baddeleyite-type hafnia, Ba atom occupying a Hf lattice site next to an O monovacancy, charge -1, spin 1/2, on the O site with 3 Hf at a mean 2.08 Å, about C1 symmetry, nucleus: O with 4 Hf at 2.17 to 2.27 Å, 2.19 Å from the atom with the most spin; HSE; N_p↑ − N_p↓ in the atom's PAW sphere: 0.023 electrons
wurtzite AlN (P63mc), Be on Al's site next to Y on Al's site, charge 0, spin 1/2, about C1 symmetry, nucleus: N with 4 Al at 1.85 to 1.90 Å, 2.83 Å from the atom with the most spin; HSE; N_p↑ − N_p↓ in the atom's PAW sphere: 0.019 electrons
rutile germania, As atom occupying a Ge lattice site next to a Ge monovacancy, charge -2, spin 1/2, about C1 symmetry, nucleus: O with 2 Ge at 1.91 to 1.92 Å, with the most spin; HSE; N_p↑ − N_p↓ in the atom's PAW sphere: 0.717 electrons
α-Al2O3 (R-3c), Zn on Al's site next to interstitial H, charge +2, spin 1, about C1 symmetry, nucleus: O with 4 Al at 1.87 to 2.02 Å, 2.49 Å from the atom with the most spin; HSE; N_p↑ − N_p↓ in the atom's PAW sphere: 0.110 electrons
wurtzite GaN (P63mc), Be on Ga's site next to a vacancy of Ga, charge -2, spin 1, about C1 symmetry, nucleus: N with 1 Be at 1.76 Å and 2 Ga at 1.92 to 1.93 Å, with the most spin; HSE; N_p↑ − N_p↓ in the atom's PAW sphere: 0.551 electrons
cubic Y2O3 (Ia-3), Hf on Y's site next to Hf on Y's site, charge -1, spin 1/2, on the Y site with 6 O at a mean 2.28 Å and the Y site with 6 O at a mean 2.28 Å, about C1 symmetry, nucleus: O with 4 Y at 2.23 to 2.34 Å, 2.27 Å from the atom with the most spin; HSE; N_p↑ − N_p↓ in the atom's PAW sphere: 0.011 electrons
monoclinic ZrO2 (P21/c), Mn on Zr's site, charge 0, spin 3/2, about C1 symmetry, nucleus: O with 1 Mn at 1.93 Å and 2 Zr at 2.18 to 2.21 Å, 1.93 Å from the atom with the most spin; HSE; N_p↑ − N_p↓ in the atom's PAW sphere: -0.030 electrons
HfZrO4 (Pc), N on O's site next to N on O's site, polar orthorhombic phase, Hf and Zr in alternate (001) planes, charge +1, spin 1/2, on the O site with 1 Hf and 2 Zr at a mean 2.11 Å and the O site with 1 Hf and 2 Zr at a mean 2.11 Å, about C1 symmetry, nucleus: N with 1 N at 1.36 Å, 1 Zr at 2.06 Å and 1 Hf at 2.16 Å, part of the defect and with the most spin; HSE; N_p↑ − N_p↓ in the atom's PAW sphere: 0.356 electrons